{"compound": "(001)-oriented tetragonal MgZn₃S₄ surface", "space_group": "I4̄2m, no. 121", "system": "outermost layer a half layer of Zn, subsurface 2 S", "method": "r²SCAN", "tensile surface stress averaged over directions [N/m]": -0.4}
{"compound": "(012)-oriented triclinic C₂₀H₂₂CdN₈O₆ surface", "space_group": "P1̄, no. 2", "system": "outermost layer H (out of CH), subsurface H (out of CNH), C (out of C₂N), H (out of CH), H, N (out of O₂NH), H, C (out of CH), C, H (out of CH), H, O₂H (out of O₂NH), H, C (out of CH), CN (out of C₂N), CN (out of CNH), CO, C, NH, C (out of CH) and CdC₂H₂", "method": "r²SCAN+rVV10", "tensile surface stress averaged over directions [N/m]": 0.1}
{"compound": "(100)-oriented orthorhombic CaSc₂S₄ surface", "space_group": "Pnma, no. 62", "system": "outermost layer Ca, subsurface S", "method": "r²SCAN", "tensile surface stress averaged over directions [N/m]": -0.4}
{"compound": "SrPtAuAl5", "space_group": "Imm2", "system": "(100) surface, ending in SrPtAuAl5 over SrPtAuAl5", "method": "r²SCAN", "tensile surface stress averaged over directions [N/m]": 1.6}
{"compound": "(021)-oriented orthorhombic C₁₀H₈CdCl₂N₂ surface", "space_group": "Pban, no. 50", "system": "outermost layer a half layer of H, subsurface 2 C", "method": "r²SCAN+rVV10", "tensile surface stress averaged over directions [N/m]": 0.2}
{"compound": "(001)-oriented monoclinic Sr₂ZrTaO₆ surface", "space_group": "C2/m, no. 12", "system": "outermost layer a half layer of Zr, subsurface O", "method": "r²SCAN", "tensile surface stress averaged over directions [N/m]": 0.4}
{"compound": "BaNi2P4", "space_group": "I4/mmm", "system": "(211) surface, ending in NiP over BaP2", "method": "r²SCAN", "tensile surface stress averaged over directions [N/m]": -0.4}
{"compound": "(010)-oriented orthorhombic Ti₃SiN surface", "space_group": "Cmcm, no. 63", "system": "outermost layer Si, subsurface 2 Ti", "method": "r²SCAN", "tensile surface stress averaged over directions [N/m]": 0.6}
{"compound": "(101)-oriented tetragonal NdRh₂Ge₂ surface", "space_group": "I4/mmm, no. 139", "system": "outermost layer a half layer of Nd, subsurface Rh", "method": "r²SCAN", "tensile surface stress averaged over directions [N/m]": 0.3}
{"compound": "(201̄)-oriented monoclinic Y₃RhSi₃ surface", "space_group": "C2/m, no. 12", "system": "outermost layer Y, subsurface YSi", "method": "r²SCAN", "tensile surface stress averaged over directions [N/m]": 1.5}
{"compound": "(312̄)-oriented monoclinic Sc₄GeTe₄ surface", "space_group": "C2/m, no. 12", "system": "outermost layer Sc, subsurface Sc₂GeTe₄", "method": "r²SCAN+rVV10", "tensile surface stress averaged over directions [N/m]": 1.0}
{"compound": "(010)-oriented orthorhombic Ca₃VN₃ surface", "space_group": "Cmcm, no. 63", "system": "outermost layer 3 Ca, subsurface 3 N", "method": "r²SCAN", "tensile surface stress averaged over directions [N/m]": 1.2}
{"compound": "Mg3HgS4", "space_group": "Pmn21", "system": "(110) surface, ending in HgS over MgS", "method": "r²SCAN", "tensile surface stress averaged over directions [N/m]": -0.1}
{"compound": "(100)-oriented orthorhombic CaMgGe surface", "space_group": "Pnma, no. 62", "system": "outermost layer Ca, subsurface Mg", "method": "r²SCAN", "tensile surface stress averaged over directions [N/m]": 0.7}
{"compound": "(101)-oriented ThCr2Si2-type CeIr₂Si₂ surface", "system": "outermost layer a half layer of Ce, subsurface Ir", "method": "r²SCAN", "tensile surface stress averaged over directions [N/m]": 0.3}
{"compound": "(001)-oriented CrB-type SrGe surface", "system": "outermost layer SrGe, subsurface SrGe", "method": "r²SCAN", "tensile surface stress averaged over directions [N/m]": 1.4}
{"compound": "β-MoB", "space_group": "Cmcm", "system": "(111) surface, ending in B over Mo", "method": "r²SCAN", "tensile surface stress averaged over directions [N/m]": 4.3}
{"compound": "(011)-oriented orthorhombic Ho₆Co₂Al surface", "space_group": "Immm, no. 71", "system": "outermost layer a half layer of Al, subsurface Ho", "method": "r²SCAN", "tensile surface stress averaged over directions [N/m]": 1.0}
{"compound": "(112)-oriented Ruddlesden–Popper Ba₃Sn₂O₇ surface", "system": "outermost layer a half layer of BaO, subsurface Sn", "method": "r²SCAN", "tensile surface stress averaged over directions [N/m]": 0.2}
{"compound": "(001)-oriented tetragonal Rh₂CoSn surface", "space_group": "I4/mmm, no. 139", "system": "outermost layer a half layer of CoSn, subsurface 2 Rh", "method": "r²SCAN", "tensile surface stress averaged over directions [N/m]": 1.2}
{"compound": "(101̄0)-oriented hexagonal MoN surface", "space_group": "P6₃/mmc, no. 194", "system": "outermost layer N, subsurface 2 Mo", "method": "r²SCAN", "tensile surface stress averaged over directions [N/m]": 2.1}
{"compound": "(101̄0)-oriented trigonal ScRh₃Ga₂ surface", "space_group": "P3̄m1, no. 164", "system": "outermost layer RhGa, subsurface ScRh", "method": "r²SCAN", "tensile surface stress averaged over directions [N/m]": 1.6}
{"compound": "Os4Al13", "space_group": "C2/m", "system": "(71-2) surface, ending in Os4Al13 over Os4Al13", "method": "r²SCAN", "tensile surface stress averaged over directions [N/m]": 1.9}
{"compound": "(101̄0)-oriented hexagonal NiPt₃ surface", "space_group": "P6₃/mmc, no. 194", "system": "outermost layer 2 Pt, subsurface NiPt", "method": "r²SCAN", "tensile surface stress averaged over directions [N/m]": 1.9}